RPBE//rev-vdW-DF2 gives the reaction chd* → cyclo[CH2CHCHCHCHCH]* + H* on Mo(110) precovered with 2.3 acac per nm² (1.75 nm² cell, acac: acetylacetonate, chd: 1,3-cyclohexadiene) (remark: the layer has a lower arrangement that the search missed; the reactant is unbound in this method, so this means little) a forward barrier Ea,fwd, referenced to the adsorbed reactant of 0.38 eV.

LC-ωPBE-D3(BJ)/SMD//B3LYP-D4 gives the wet-etch step in which aqueous HF2⁻ breaks the Ge-O bond of the SiGe cluster model GeH(SiH3)2-OH (microsolvated by 3 extra waters, 1 mol/L etchant, associative route) (remark: this method missed its lab check; the change with temperature is unreliable) a base-10 logarithm of the per-bond Eyring rate in s⁻¹ at 80 °C and an etchant concentration of 1 mol L⁻¹ of 4.7.

r2SCAN gives an O atom (bonded to 3 In and 1 Zn; 2.89 Å from the defect) at an O vacancy holding one H (charge -1; as H on metal; the missing O was bonded to 1 In, 1 Ga and 2 Zn; nearest metals Zn at 1.6 Å, Ga at 1.7 Å, Zn at 2.0 Å, In at 2.6 Å and Zn at 3.2 Å) in amorphous In-Ga-Zn-O (In:Ga:Zn = 4:2:3) (remark: not checked against measurements; a learned potential made the glass; it may ionize in a larger cell; metals trap two of the electrons, and in HSE06 such forms are almost never as stable as charge +1; without the cell's charged background, about 0.2 eV higher per unit of positive charge; with the core hole its sign may differ) an initial-state ΔBE(O 1s) vs. the O mean in the defect-free film of -0.31 eV and a change in the atom's initial-state O 1s binding energy on introducing the defect of -0.15 eV.

optB86b-vdW on r2SCAN geometries gives vacancy-mediated ruthenium diffusion in niobium trialuminide (#139) (starting from Ru_Al + V_Al, lowest-energy pair with Ru moved to the Nb site) (remark: the same calculation in r2SCAN missed its lab check) an activation energy of diffusion at a fixed vacancy concentration of 1.10 eV.

PBE0-D3(BJ)/SMD//B3LYP-D4 gives the breaking of the In-As bond in a cluster model of InAs, In(OH)2(H2O)-AsH2, on reaction with HF in the aqueous phase (2 extra explicit H2O, [etchant] = 1 M, incoming ligand coordinates to the metal first) (remark: this method missed its lab check; the metal has fewer neighbors than in many solids, so may react far more easily than its film; the metal may hold too few waters; ωB97M-V's barriers on metals are below measured ones) a ΔG‡(25 °C, largest rise from reactants or any earlier minimum) of 93.9 kJ mol⁻¹ and a base-10 logarithm of the per-bond Eyring rate in s⁻¹ at 25 °C and an etchant concentration of 1 mol L⁻¹ of -3.7.

r2SCAN predicts that copper replacing indium at the phosphorus core of the Lomer edge dislocation in indium(III) phosphide (#216) (Burgers vector 1/2⟨110⟩, line along ⟨110⟩, glide plane (001), core structure: 5/7 ring, one defect per 16.7 Å of line) (remark: this method missed its lab check in Si; includes the potential of a charged line, which depends on the cell; the crystal between the cell's cores is strongly sheared) has a binding energy to the dislocation (positive = attractive) for a mid-gap Fermi level, charge state -1 at the core and -2 in the bulk of 1.02 eV, a dislocation binding energy of the defect with charge -1, positive if attractive of 1.02 eV and a dislocation binding energy of the defect with charge -2, positive if attractive of 0.81 eV.

HSE06 predicts that Na_i in Bi3SbTe6 (#166) (ordered alloy, elemental reference states for all atomic chemical potentials) (remark: a lower state may be missing; not checked against measurements) has a formation energy (EF = Eg/2) of -1.04 eV, a lowest-formation-energy charge state at midgap of 1 e and a formation energy at the VBM for charge state +1 of -1.40 eV.

PBEsol on r2SCAN geometries predicts that amorphous Ru46W28N26 with one W atom replaced by La (average over sites) (remark: not checked against measurements; a learned potential made the glass; only 2 sites gave a value) has a formation energy of the substitutional atom, bulk La and W references of -0.04 eV.